Calculated properties

wurtzite SiGe (space group P63mc), +2% uniaxial strain along [1-100] by DFT-r2SCAN -> computed E_g 0.4 eV [experimental value: Si0.5Ge0.5 (alloy, amorphous): optical gap 1.43 eV (film, hydrogenated a-Si,Ge:H, about 50 at.% Ge, magnetron sputtered, Tauc plot)]
cubic ZnIn2S4 (space group Fd-3m) by DFT-PBE (remark: doubtful: it includes the strain energy of another functional's geometry) -> E_f -0.6 eV/atom